First-principles data

Compound	Symmetry	Case	Method	Remark	Result
TbVO4	I41/amd	-	PET-OMat corrected by r2SCAN, by classical dynamics	-	mean linear thermal expansion from 300 K to 1200 K in dynamics under a potential corrected by DFT 6.2 10⁻⁶/K
LuCuAu2Cl6	P-1	-	DFT-r2SCAN	-	net moment 0.00 μB per atom
NaBa2RhO6	Fm-3m	-	DFT-PBEsol	-	net moment 0.00 μB per atom
Ce3InN	Pm-3m	-	DFT-r2SCAN	-	density 7.33 g/cm³; energy above competing phases -82 meV/atom; cohesive energy 4.83 eV/atom; states at Fermi level 0.85 per eV per atom
AuTaCl7	C2	-	r2SCAN+D4	-	net moment 0.00 μB per atom
Cu<sub>2</sub>Ni<sub>3</sub>O<sub>8</sub>	No. 166	element: Li	r2SCAN+U	-	mean binding energy of Li in the voids 4.57 eV per atom; mean voltage on filling with Li 4.57 V; swelling on filling with Li 2.6 %; Li atoms taken up per formula unit 1; energy above rivals once filled with Li 50 meV per atom
CrOBr	Pmmn	-	r2SCAN+U	the magnetic order is undecided	net moment 1.00 μB per atom
Si<sub>3</sub>O<sub>4</sub>Br<sub>2</sub>Cl<sub>2</sub>	No. 82	-	DFT-r2SCAN	-	energy of formation -2.17 eV per atom